Within TASK, O_i near the a-Al2O3/a-InGaZn4O7 interface (site in a-InGaZn4O7 at 6.4 Å from interface no. 2, coordinated by 3 In in the 0 state and by 3 In in the -2 state) (remark: one site in one model; shallow levels aren't counted; includes a wider rearrangement of the stack; the defect moves or rebonds away from this site; its depth differs with its charge) is found to have a stable charge state at the VBM of amorphous InGaZn4O7 of 0.00 e and a stable charge state with the Fermi level at the conduction band minimum of a-InGaZn4O7 of -2 e.